Simulation summary

With r2SCAN+rVV10, we obtain for the reaction AsH2* → AsH* + H* (decomposition of an adsorbed fragment; the group's H moves to a surface Ge atom that is three or more bonds from its site, and its As atom bonds to a surface Ge atom that is two bonds from its site) at the two atoms of one dimer (Ge-AsH2 and Ge-H) on otherwise clean Si(001)-(2×1) with all first-layer atoms being Ge (2.36 nm² cell) (remark: not checked against measurements) a ΔE to the best-site product found of -0.38 eV.
Calculations on the reaction O-H* + AlMe2(OiPr) → O-AlMe(OiPr)* + CH4 (AlMe2(OiPr) = isopropoxodimethylaluminium) on amorphous SiO2 surface bearing 4.1 OH groups per nm² (1.45 nm² cell) with ωB97M-V//r2SCAN+rVV10 (remark: not checked against measurements; one patch of a glass that a learned potential made; the slab has a lower form) yield an E(separated products) − E(separated reactants) of -3.11 eV.
Calculations on the reaction Ta(NMe2)5 → Ta(NMe2)4* + NMe2* (Ta(NMe2)5 = pentakis(dimethylamido)tantalum) at a full inhibitor layer of (dimethylamino)trimethylsilane (bound by SiMe3(NMe2) → SiC5H14N* + ½ H2; 1.9 per nm²) on bare Ru(0001) (1.57 nm² cell) with optB88-vdW//r2SCAN+rVV10 (remark: not checked against measurements; a product has no bond to the surface, and might desorb; the inhibitors move aside, over an unknown barrier) yield a ΔE_rxn (separated reactants → adsorbed products) of 0.07 eV.
With rev-vdW-DF2//r2SCAN+rVV10, we obtain for the reaction MoF6 → MoF5* + F* (opening one of the surface's Si-N bonds) on amorphous Si3N4 with 4.3 F and 4.3 NH per nm² (1.16 nm² cell) (remark: not checked against measurements; its edge-sharing tetrahedra may be unusually reactive; one patch of a glass that a learned potential made; the slab has a lower form) a ΔE_rxn (separated reactants → adsorbed products) of -0.93 eV.
Calculations on the reaction O-[C3H9Si]* + MoCl5 → O-MoCl4* + [C3H9Si]Cl at a full inhibitor layer of (dimethylamino)trimethylsilane (bound by SiMe3(NMe2) + H* → SiC3H9* + C2H7N; 3.4 per nm²) on amorphous TiO2 surface bearing 4.1 OH groups per nm² (1.46 nm² cell) with HSE06-D3(BJ)//r2SCAN+rVV10 (remark: not checked against measurements; a surface atom is drawn up, over an unknown barrier; one patch of a glass that a learned potential made; other bonds change too) yield a ΔE_rxn (separated reactants → adsorbed products) of -0.50 eV and an E(separated products) − E(separated reactants) of -0.59 eV.
With optB88-vdW//rev-vdW-DF2, we obtain for the reaction Ti(C2H5)Br3* → Ti(C2H4)Br3* + H* on Al-terminated γ-TiAl(110) (remark: this method puts whole depositions too far uphill) a surface reaction energy ΔE, each adsorbate in its own cell of 0.08 eV.
Calculations on the reaction Ru(chd)(CO)2* → Ru(CO)2* + chd* on Al-terminated RuAl(100) (chd: 1,3-cyclohexadiene) with optB88-vdW//rev-vdW-DF2 (remark: this method puts whole depositions too far uphill) yield a surface reaction energy ΔE, each adsorbate in its own cell of -0.43 eV.
With r2SCAN+rVV10//rev-vdW-DF2, we obtain for the reaction HCN* → CN* + H* on Ni/Si-terminated NiSi(111) (remark: not checked against measurements) a surface reaction energy ΔE, each adsorbate in its own cell of 0.58 eV.
Calculations on the reaction SiMe3(NMe2) → SiMe3* + NMe2* (SiMe3(NMe2) = (dimethylamino)trimethylsilane) on clean Cu(110) (1.08 nm² cell) with rev-vdW-DF2//r2SCAN+rVV10 (remark: not checked against measurements) yield a ΔE_rxn (separated reactants → adsorbed products) of -0.72 eV.
Calculations on the reaction SiMe3* → SiMe2* + Me* (further dissociation; following SiMe3(NMe2) → SiMe3* + NMe2*; the grafted Si is bonded to one Pt of the surface) on bare Pt(111) (1.07 nm² cell) with rev-vdW-DF2//r2SCAN+rVV10 (remark: not checked against measurements; its electronic state is in doubt; the initial surface has a lower form) yield a reaction energy (ΔE_rxn) of 0.14 eV and a ΔE to the best-site product found of -0.48 eV.
Calculations on the reaction Si-O + HCl → Si-Cl + H-O of one molecule with one Si-O bond in Si27C18O45H54 model of organosilicate glass (SiCOH) with a methyl-to-silicon ratio of 2:3 (at one 1.62 Å bond picked as typical, with the attacked Si bonded to 4 O, and the leaving O to 2 Si at an angle of 145° to the bond) with r2SCAN+rVV10 (remark: this method missed its lab check on reaction energies; the glass is a bond-switching model) yield an energy of reaction from the separated gas molecule and glass, negative when energetically favored of 0.52 eV.
With rev-vdW-DF2, we obtain for the reaction cyclo[C(CF3)CHC(CF3)OSiHO]* → SiHOC(CF3)(CHC(CF3)(O))* on Ir(211) (remark: not checked against measurements) a surface reaction energy ΔE, each adsorbate in its own cell of 0.47 eV.